First-principles data

- monoclinic Y2Sn3Si2 (No. 12): PBEsol bulk modulus 68 GPa
- tetragonal Hf3NbO8 (No. 115): r2SCAN volume 10.8 Å³ per atom
- Fe3Cu4 (R3), +1.5% biaxial strain in the (10-10) plane: r2SCAN net moment 1.21 μB per atom
- orthorhombic LuScTa2N4O2 (No. 42): r²SCAN+rVV10 computed band gap 1.55 eV